Calculated properties

When RbBr (rubidium bromide) [Fm-3m, No. 225] (keeping the RbCl lattice) is calculated with GGA-PBE, the theoretical lowest direct band-gap energy E_dir is 4.551 eV. Experiment gives unstrained RbBr (rocksalt, Fm-3m) a band gap of 7.4 eV. We ran r²SCAN on Nb4Ru2CN [P-3m1, No. 164] and found that its density of electronic states g(E) within roughly 0.2 eV on either side of the Fermi level is 0.663 states/eV per atom, its Voigt–Reuss–Hill shear modulus is 81.59 GPa, its Hill Young's modulus E_H is 221.2 GPa, its C11 is 382.1 GPa, its C12 is 197.8 GPa and its C13 is 170.4 GPa. We ran GGA-PBEsol on γ-TiAl (-3% biaxial strain parallel to (001)) and found that its V/N is 15 Å3/atom. We ran PET-OMAD-S (machine-learned potential) on intermetallic LiAu2Al [Fm-3m, No. 225] and found that its V/N is 15 Å3/atom.